First-principles data

TASK run on interstitial O near the interface of SiO2 on Si0.75Ge0.25(110) strained to Si, 0.3 Å into the Si0.75Ge0.25 from interface 1, bonded to 2 Si at charge 0, bonded to 2 Si at charge -2 (remark: one site in one model; one charge is only metastable; its rebonding leaves an atom further out short of a bond; the same calculation in HSE06 missed its lab check) finished: (0/-1) charge transition level above the VBM of Si0.75Ge0.25 = 4.12 eV, (-1/-2) charge transition level above the VBM of Si0.75Ge0.25 = 0.84 eV